We ran r²SCAN on AlAuNb4 (space group Cmmm) and found that its shear modulus is 58.9 GPa, its Young's modulus is 158 GPa, its Poisson ratio is 0.34, its density is 9.48 g/cm³, its hydrostatic bulk modulus is 167 GPa and its universal anisotropy index is 0.16.
We ran r²SCAN+U on quadruple perovskite Cr4Mn3LaO12 and found that its shear modulus is 114 GPa, its Young's modulus is 290 GPa, its Poisson ratio is 0.28, its density is 5.75 g/cm³, its hydrostatic bulk modulus is 218 GPa and its universal anisotropy index is 0.09.